CsCl-type MgAu by SCAN → N(E) within ~0.4 eV of E$_{F}$ 0.267 states/eV per atom